First-principles data

Hg3Cd5S5Se3 in P3m1, trigonal by LDA (remark: doubtful: it includes the strain energy of another functional's geometry) -> energy of formation -0.46 eV/atom
Ir3Ge in I4/mcm, tetragonal by r²SCAN+SOC -> energy of formation -0.07 eV/atom
Zn3S2Te in Imm2, orthorhombic by MS1 -> energy of formation -0.64 eV/atom
Nb4Ag3 in P6/mmm, hexagonal by vdW-DF-cx (remark: doubtful: it includes the strain energy of another functional's geometry) -> energy of formation 0.32 eV/atom
Ni6Ga4AlIn in I4/mmm by PET-OMat-S (machine-learned potential) -> energy of formation -0.34 eV/atom
Na2BaS2 in P-3m1, trigonal by MS2 (remark: doubtful: it includes the strain energy of another functional's geometry) -> energy of formation -1.63 eV/atom
NiCu3 in Cmmm, orthorhombic by rSCAN -> energy of formation 0.02 eV/atom
In3Se2S2 in C2/m by r²SCAN+D3(BJ) -> energy of formation -0.72 eV/atom
PtCl3I in C2/m by PET-MAD-S 1.6+D3(BJ) (machine-learned potential) (remark: doubtful) -> energy of formation -0.61 eV/atom
In3Ga2AlAs6 in P-4m2, tetragonal by PBEsol -> energy of formation -0.26 eV/atom
Cu2GaBTe3Se in P1 by PBEsol -> energy of formation -0.08 eV/atom
Na2Ga2S2TeSe in Pm, monoclinic by r2SCAN -> energy of formation -0.82 eV/atom
Ag2Li2ZrO4 in C2/m, monoclinic by PBEsol -> energy of formation -1.73 eV/atom
HgIn4Bi4Se in R3m, rhombohedral by vdW-DF-C09 (remark: doubtful: it includes the strain energy of another functional's geometry) -> energy of formation 0.02 eV/atom
TiIr in Pnma, orthorhombic by HSE06 -> energy of formation -0.93 eV/atom
Hf2PbN in P63/mmc, hexagonal by r2SCAN -> energy of formation -0.95 eV/atom
Ti3Mo2WB6 in C2, monoclinic by PBEsol -> energy of formation -0.87 eV/atom
Ca2FeO3 in Immm, orthorhombic by BEEF-vdW (remark: not the ground state) -> energy of formation -2.30 eV/atom
orthorhombic CdP2 by LDA -> energy of formation -0.11 eV/atom
Ag3PS2Te2 in C2, monoclinic by MACE-MPA-0 (machine-learned potential) (remark: doubtful: it relaxed to a cell whose proportions differ from the given one's by over 8%) -> energy of formation -0.09 eV/atom
NbIr3 in Pm-3m by HSE06 -> energy of formation -0.81 eV/atom
Zr2TaC3 in Immm, orthorhombic by LDA (remark: doubtful: it includes the strain energy of another functional's geometry) -> energy of formation -0.89 eV/atom
La2Ni2Zn in Immm by PET-OMat-S (machine-learned potential) -> energy of formation -0.36 eV/atom
Y2OH4 in R-3m, rhombohedral by r2SCAN -> energy of formation -1.40 eV/atom
Pd3AuZn4 in P4/mmm, tetragonal by LDA -> energy of formation -0.49 eV/atom
Sn2Cd2ZnTe5 in R3m, rhombohedral by LDA (remark: doubtful: it includes the strain energy of another functional's geometry) -> energy of formation -0.13 eV/atom
LiMg in P-6m2 by RPA@r²SCAN (remark: doubtful: it includes the strain energy of another functional's geometry) -> energy of formation -0.02 eV/atom
MgY3O in Pm-3m, cubic by HSE06 -> energy of formation -1.25 eV/atom
MgSc2Ga in Fm-3m, cubic by HSE06 -> energy of formation -0.38 eV/atom
Mg2PbGePAs3 in P1 by r2SCAN -> energy of formation -0.31 eV/atom
AuIn2Sn2Sb in R-3m, rhombohedral by PET-OMAD-S (machine-learned potential) -> energy of formation -0.04 eV/atom
NbMn4Cd in F-43m, cubic by rSCAN (remark: doubtful: it includes the strain energy of another functional's geometry) -> energy of formation 0.13 eV/atom